ordered Ba0.75Ca0.25H2 (Pm-3m) / PET-MAD-S 1.6+D3(BJ) (machine-learned potential) / formation energy: -0.62 eV/atom
HoCrO3 (Pnma) / PBE+U / formation energy: -3.23 eV/atom
VTaC2 (P4/mmm) / optB86b-vdW / formation energy: -0.56 eV/atom
In4Al3GaO12 (R3) / DFT-PBEsol (remark: doubtful: it includes the strain energy of another functional's geometry) / formation energy: -2.21 eV/atom
Ba2CaTi3O9 (Cmmm) / DFT (LDA) (remark: doubtful: it includes the strain energy of another functional's geometry) / formation energy: -3.66 eV/atom
Sr2ZrPbO6 (Fm-3m) / DFT-PBEsol / formation energy: -2.55 eV/atom
Ta5ZrC3Si3 (Cm) / PW91 (remark: doubtful: it includes the strain energy of another functional's geometry) / formation energy: -0.44 eV/atom
Os6Al2C (P4/mmm) / DFT (r2SCAN) (remark: doubtful: it includes the strain energy of another functional's geometry) / formation energy: 0.25 eV/atom
YRuBi (F-43m) / SCAN / formation energy: -0.34 eV/atom
Si2Ge5C (P3m1) / DFT-PBEsol / formation energy: 0.30 eV/atom
Ca2ZrTiO6 (I4/m) / DFT (LDA) (remark: doubtful: it includes the strain energy of another functional's geometry) / formation energy: -3.54 eV/atom
WZrS4 (P1) / DFT-PBE / formation energy: -0.65 eV/atom
Hf2Zr3Ti3N8 (P2/m) / SevenNet-l3i5 (machine-learned potential) / formation energy: -1.72 eV/atom
NiAs2S6 (P-31m) / RPBE / formation energy: 0.19 eV/atom
MnSnN2 (P3m1) / DFT (r2SCAN) (remark: doubtful: it includes the strain energy of another functional's geometry) / formation energy: 0.04 eV/atom
Ag2BC2 (I4/mmm) / DFT-PBEsol / formation energy: 1.22 eV/atom
BaSbBr (Fdd2) / PET-MAD-S 1.6 (machine-learned potential) / formation energy: -1.22 eV/atom
ordered Ge0.2Si0.8C (I-4) / PET-MAD-S 1.6 (machine-learned potential) / formation energy: -0.20 eV/atom
ZnO (P6_3/mmc) / PBE+D4 / formation energy: -1.24 eV/atom [observed: ZnO (zincite, P63mc): formation enthalpy = -348.3 kJ/mol (298 K)]
Mg7Zr (Fm-3m) / r2SCAN+rVV10 (remark: doubtful: it includes the strain energy of another functional's geometry) / formation energy: 0.06 eV/atom
Tl3ClBr2 (P-6m2) / DFT-PBEsol / formation energy: -0.89 eV/atom
orthorhombic perovskite BaPbO3, started as Imma / DFT-PBE / formation energy: -1.68 eV/atom
NbIrCoNi (Pmmm) / DFT (LDA) / formation energy: -0.40 eV/atom
Ir2Pd2AlAs (P4mm) / PET-MAD-S 1.6 (machine-learned potential) / formation energy: -0.39 eV/atom